Simulation summary

α-cristobalite SiO2(101) surface with 4.9 single silanol groups per nm², band of the O-H stretch of hydrogen-bonded OH bonded to Si (the lower in wavenumber of 2 such; one mode per cell) at the reacting site after the step O-SiMe3* + ZrCp(NMe2)3 → O-Zr(C5H5)(NMe2)2* + SiMe3(NMe2) (earlier: SiMe3(NMe2) binds at O-H and loses NMe2 as HNMe2), 1.6 nm² cell by rev-vdW-DF2 (remark: not checked against measurements; the product may have lower forms) -> infrared intensity (per cell, field normal to the surface) 930 km/mol
4-atom Co cluster on the bare m-ZrO2(-111) surface, lowest flat-lying form by r²SCAN+rVV10 -> shortest Co-Co distance within the cluster 2.27 Å, shortest distance to a surface O atom 1.87 Å, net Bader charge on the cluster 0.53 e, net Hirshfeld spin moment on the cluster 8.1 μB, adhesion energy against the free cluster frozen in this shape (positive if bound) 5.38 eV
O vacancy with 2 added H atoms near the monoclinic HfO2(001)/amorphous SiO2 interface, 0.7 Å into the monoclinic HfO2 from interface 1 by r2SCAN (remark: one site in one model; the same calculation in HSE06 missed its lab check) -> transition level above valence band of monoclinic HfO2 (+2/0) 2.87 eV
the gas-phase dissociative ionization e⁻ + Cu(nacnac)(OH2) → Cu(OH2)⁺ + nacnac + 2 e⁻, nacnac: N,N'-dimethyl-2,4-pentanediiminato by PBE0-D3(BJ)//ωB97X-D3(BJ) (remark: not checked against measurements) -> thermochemical threshold energy at 0 K 9.89 eV
the reaction Ta(CH3OH)(CH3O)3N* → Ta(CH3O)3N* + CH3OH* on N-terminated ε-TaN(10-11) by rev-vdW-DF2 (remark: this method missed its lab check) -> activation barrier from the adsorbed reactant 0.32 eV
amorphous GaZnO_x (Ga/Zn = 1/1), Zn atom (bonded to 4 O; 4.00 Å from the defect) at an O vacancy (charge 0; the missing O was bonded to 2 Ga and 1 Zn; nearest metals Ga at 1.4 Å, Zn at 1.9 Å, Ga at 2.0 Å, Ga at 3.3 Å and Ga at 3.4 Å) by r2SCAN (remark: not checked against measurements; a learned potential made the glass; with the core hole its sign may differ) -> initial-state Zn 1s binding-energy shift (relative to its element's mean in the defect-free film) 0.01 eV, initial-state Zn 1s binding-energy shift (relative to the same atom without the defect) 0.22 eV
GaAs (gallium arsenide), N_{i}, net spin 1 μB at charge 0 and 0 μB at charge -1 by r2SCAN (remark: such values missed their lab check) -> relaxation energy (charge 0, from the geometry of charge -1) 0.35 eV, Huang Rhys factor (charge 0, from the geometry of charge -1) 36, effective phonon energy (charge 0, along the 0/-1 configuration coordinate) 10 meV, relaxation energy (charge -1, from the geometry of charge 0) 0.42 eV, Huang Rhys factor (charge -1, from the geometry of charge 0) 25, effective phonon energy (charge -1, along the 0/-1 configuration coordinate) 17 meV
a shorted capacitor of tetragonal (P4mm) PbZr0.5Ti0.5O3 (001) between Ni-ended NiAl(001) electrodes, 17 cation planes thick, ending in PbO, ordered alloy, CsCl-type NiAl strained to fit the film, abrupt single-domain model by spin-polarized r²SCAN+rVV10 on geometries relaxed without spin (remark: the same calculation in r2SCAN+rVV10 missed its lab check; includes any change in the interface's bonding) -> change in the electron barrier on polarization switching (pointing away from the electrode minus toward it) 0.75 eV